AlRe3 (space group Cmcm, #63)
functional: PBEsol
theoretical energy band gap: 0.00 eV

AsIn2P (space group Cm, #8)
functional: HSE06
theoretical energy band gap: 0.87 eV